Calculated properties

At the SevenNet-0 (machine-learned potential) level, MgCd4HgSe3S3 (space group Cm) shows a bulk modulus of 47 GPa.
According to rVV10, GeSb2Se2Te2 (space group R3m) has a bulk modulus of 39 GPa.
According to SevenNet-0 (machine-learned potential), BeFeNi2 (space group P4/mmm) has a bulk modulus of 151 GPa.
According to PET-OMat-S+D3(BJ) (machine-learned potential), Bi4AsTe3SeBr (space group Cm) has a bulk modulus of 34 GPa.
According to PET-OMAD-S (machine-learned potential), Ta3W3C5 (space group Cm) has a bulk modulus of 326 GPa.
At the PET-OMat-S (machine-learned potential) level, scandium manganese sulfide (ScMn2S3) (space group Immm) shows a bulk modulus of 82 GPa.
According to PBE, In3Al2As4Sb (space group R3m) has a bulk modulus of 51 GPa.
According to PET-OMat-S (machine-learned potential), InGa4As5 (space group R3m) has a bulk modulus of 56 GPa.
At the SevenNet-l3i5 (machine-learned potential) level, magnesium molybdenum oxide (MgMoO4) (space group Cmcm) shows a bulk modulus of 55 GPa.
At the r²SCAN level, lanthanum platinum bismuth antimonide (La4Pt4Bi3Sb) (space group P-43m) shows a bulk modulus of 86 GPa.
At the PBEsol level, intermetallic YSc3Cu4 (space group Im-3m) shows a bulk modulus of 92 GPa.
At the SevenNet-0 (machine-learned potential) level, Zn4S3O (space group P-43m) shows a bulk modulus of 70 GPa.
At the PET-OMat-S (machine-learned potential) level, Mn2FeGe (space group Ama2) shows a bulk modulus of 127 GPa.
At the PBEsol level, Cd4Se2STe (space group Pm) shows a bulk modulus of 52 GPa.
At the PET-OMAD-S (machine-learned potential) level, HfZr5 (space group P6/mmm) shows a bulk modulus of 89 GPa.
According to SevenNet-l3i5 (machine-learned potential), AlB2P2As (space group P3m1) (remark: doubtful: it relaxed to a cell whose proportions differ from the given one's by over 8%) has a bulk modulus of 135 GPa.